[r2SCAN+rVV10] La3AuN (Pnma): PDOS(EF) of lanthanum 5d orbitals per eV per atom of La = 0.66, PDOS(EF) of lanthanum 4f orbitals per eV per atom of La = 0.053, PDOS(EF) of gold 5d orbitals per eV per atom of Au = 0.071, PDOS(EF) of nitrogen 2p orbitals per eV per atom of N = 0.045
[DFT (r2SCAN)] Zr2VGa2 (P4/mbm): PDOS(EF) of zirconium 4d orbitals per eV per atom of Zr = 0.39, PDOS(EF) of vanadium 3d orbitals per eV per atom of V = 0.33, PDOS(EF) of gallium 4s orbitals per eV per atom of Ga = 0.003, PDOS(EF) of gallium 4p orbitals per eV per atom of Ga = 0.10
[DFT (r2SCAN)] HfMnAl5 (P4/mmm): PDOS(EF) of hafnium 5d orbitals per eV per atom of Hf = 0.47, PDOS(EF) of manganese 3d orbitals per eV per atom of Mn = 0.60, PDOS(EF) of aluminum 3p orbitals per eV per atom of Al = 0.13
[DFT (r2SCAN)] LaAlSi2 (P-3m1): PDOS(EF) of lanthanum 5d orbitals per eV per atom of La = 0.36, PDOS(EF) of lanthanum 4f orbitals per eV per atom of La = 0.11, PDOS(EF) of aluminum 3p orbitals per eV per atom of Al = 0.12, PDOS(EF) of silicon 3p orbitals per eV per atom of Si = 0.14